Simulation summary

1. PtNa₂C₆N₆ [P-31m]: PBEsol calculated bandgap 5.68 eV
2. Sc3CoCu2 [Cmmm], (010) surface, 13.4 Å film: HSE06 calculated bandgap 0.00 eV